Calculated properties

1. orthorhombic lanthanum orthotantalate, [100]–[010] shear strain: +1.5%: DFT (PBEsol) E_strained − E_unstrained 0.522 meV per atom, σ_shear 0.799 GPa
2. orthorhombic ordered Ta0.5Nb0.5As0.5P0.5 (Imm2, orthorhombic), +2% isotropic strain within the (001) plane: DFT (PBEsol) mean density of states in a window of roughly ±0.2 eV centred on EF 0.175 states/eV per atom
3. tetragonal ordered AgInI0.5Cl0.5Br (P4mm, tetragonal): DFT-LDA directionally averaged hole effective mass (harmonic mean) 0.616 mₑ
4. orthorhombic Ag4CuNiSn2 (Pmm2, orthorhombic): MACE-MPA-0 (machine-learned potential) ΔEf 0.04 eV/atom
5. MgGa2As2 (Cmmm): DFT (r2SCAN) (remark: doubtful: the k-mesh, or the interpolation on it, may be too coarse) mean density of states in a window of roughly ±0.2 eV centred on EF 0.368 states/eV per atom
6. KIn2CrF10 (Pmma): DFT (r2SCAN) magnetization M 0.00 μB per atom
7. orthorhombic Co6GeSi5 (Pmm2, orthorhombic): DFT (PBE) mean density of states in a window of roughly ±0.4 eV centred on EF 0.688 states/eV per atom, spin polarization P close to the Fermi level -2.94 %, highest spin magnetic moment among all atomic sites 0.404 μB
8. TaMo (Cmmm): DFT (r2SCAN) V/N 16.7 Å³ per atom
9. hcp copper (P63/mmc, hexagonal): PW91 mean density of states in a window of roughly ±0.2 eV centred on EF 0.334 states/eV per atom, average electron speed at the Fermi level 9.565 10⁵ m/s
10. rhombohedral PbSc2B2O7 (R32, rhombohedral), [0001] axis strained uniaxially by +2%: DFT (PBE) E_strained − E_unstrained 1.319 meV per atom, uniaxial stress σ (positive in tension) 1.305 GPa
11. HfZrTi2N4 (Cmmm), +1.5% biaxial strain in the (001) plane: DFT (r2SCAN) V/N 11.0 Å³ per atom
12. monoclinic Ga2AlPAs2 (Cm, monoclinic): PET-OMAD-S (machine-learned potential) V/N 21.9 Å³ per atom
13. CrNbC2 (P-6m2): MACE-MPA-0 (machine-learned potential) V/N 10.0 Å³ per atom
14. cubic NiTi2 (Fm-3m, cubic): DFT (PBEsol) ΔEf 0.06 eV/atom [measured: NiTi2 (Fd-3m): formation enthalpy -20 kcal/mol (298 K)]
15. tetragonal ordered Sc0.5In0.5N (P4/mmm, tetragonal): DFT (PBEsol) (remark: without LO-TO splitting) maximum zone-center phonon frequency (no LO-TO splitting) 507 cm⁻¹
16. tetragonal Mn6Ga2CN (P4/mmm, tetragonal), [001] axis strained uniaxially by -1.5%: DFT (PBE) unit-cell parameter a 3.802 angstrom, c lattice constant 7.468 angstrom, ρ 7.615 g/cm3, average distance from each atom to its closest neighbor 2.034 angstrom, shortest Mn–neighbor distance in the first coordination shell 1.852 angstrom, longest Mn–X distance (X = first-shell neighbor) 1.901 angstrom